## gas-phase reaction GeMe3(OSiH3) → GeMe2(OSiH3) + Me
r2SCAN-D4//PBE0-D3(BJ) results
DH_298 (bond dissociation enthalpy): 311.5 kJ mol⁻¹

## gas-phase reaction FeCp(SiH3)(CO)2 → FeCp(SiH3)(CO) + CO
ωB97M(2)//PBE0-D3(BJ) results
remark: this method missed its lab check; far from the other functionals; a ground state's spin is unsure
DH_298 (bond dissociation enthalpy): 352.9 kJ mol⁻¹

## gas-phase reaction Co(acnac)3 → Co(acnac)2 + acnac, acnac: 4-methylamino-3-penten-2-onato
ωB97M(2)//PBE0-D3(BJ) results
remark: not checked against measurements; the functionals disagree widely; far from the other functionals; a ground state's spin is unsure
DH_298 (bond dissociation enthalpy): 271.3 kJ mol⁻¹

## gas-phase reaction AlCl2(Me-amd) → AlCl(Me-amd) + Cl, Me-amd: N,N'-dimethylacetamidinato
CCSD(T)//PBE0-D3(BJ) results
remark: not checked against measurements; a structure keeps a stray imaginary mode
DH_298 (bond dissociation enthalpy): 515.2 kJ mol⁻¹

## gas-phase reaction CdI → Cd + I
CCSD(T)//PBE0-D3(BJ) results
DH_298 (bond dissociation enthalpy): 83.8 kJ mol⁻¹

## the gas-phase reaction WF6(PMe3) → WF6 + PMe3
r2SCAN-D4//PBE0-D3(BJ) results
remark: this method missed its lab check
DH_298 (bond dissociation enthalpy): 64.7 kJ mol⁻¹

## gas-phase reaction NbPhCl4 → NbCl4 + Ph
ωB97M(2)//PBE0-D3(BJ) results
remark: not checked against measurements
DH_298 (bond dissociation enthalpy): 213.7 kJ mol⁻¹

## the gas-phase reaction BCl2I → BCl2 + I
ωB97M(2)//PBE0-D3(BJ) results
remark: not checked against measurements
DH_298 (bond dissociation enthalpy): 334.8 kJ mol⁻¹

## gas-phase reaction PH2(tBu) → PH(tBu) + H
ωB97M-V//PBE0-D3(BJ) results
DH_298 (bond dissociation enthalpy): 344.5 kJ mol⁻¹
ΔG (298 K, 1 bar): 309 kJ mol⁻¹
ΔG (500 K, 1 bar): 284 kJ mol⁻¹
ΔG (700 K, 1 bar): 258 kJ mol⁻¹

## the gas-phase reaction SnMe3Et → SnMe3 + Et
ωB97M-V//PBE0-D3(BJ) results
DH_298 (bond dissociation enthalpy): 273.6 kJ mol⁻¹
ΔG (298 K, 1 bar): 220 kJ mol⁻¹
ΔG (500 K, 1 bar): 182 kJ mol⁻¹
ΔG (700 K, 1 bar): 145 kJ mol⁻¹

## gas-phase reaction Al(NH2)(NMe2)2 → Al(NH2)(NMe2) + NMe2
CCSD(T)//PBE0-D3(BJ) results
remark: not checked against measurements
DH_298 (bond dissociation enthalpy): 386.5 kJ mol⁻¹

## gas-phase reaction ZnMe2(NHMe2) → ZnMe2 + HNMe2
CCSD(T)//PBE0-D3(BJ) results
remark: not checked against measurements
DH_298 (bond dissociation enthalpy): 45.2 kJ mol⁻¹